Calculated properties

| Formula | Symmetry | Method | Remark | Highest phonon wavenumber at q = 0 (without LO–TO splitting) [cm⁻¹] |
|---|---|---|---|---|
| MgHfN2 | I41/amd | DFT (PBEsol) | without LO-TO splitting | 566 |